DFT results

When In5P3Sb2 in Imm2 is calculated with PET-OMAD-S (machine-learned potential), the isotropic shear modulus μ (Hill approximation) is 24.03 GPa, the Hill-averaged Young's modulus is 62.59 GPa, the Voigt-Reuss-Hill Poisson ratio ν_VRH is 0.302, the hardness (Vickers, empirical estimate) is 3.629 GPa, the longitudinal wave velocity of the polycrystalline aggregate is 4.010 km/s and the transverse sound velocity v_t of the polycrystalline aggregate is 2.135 km/s.
We ran r2SCAN on Co5Pd in P-3m1 (at 10 GPa) and found that its total magnetic moment per atom is 1.58 μB/atom.
We ran LDA on ScNbO4 in C2/m and found that its conduction-band effective mass is 0.99 m_0.
When FeSi-type RuGe (+1% uniaxial strain along [111]) is calculated with PET-OMat-S (machine-learned potential), the total energy per atom referenced to zero strain is 1.121 meV/atom and the longitudinal stress in uniaxial tension (+) or compression (−) is 2.405 GPa.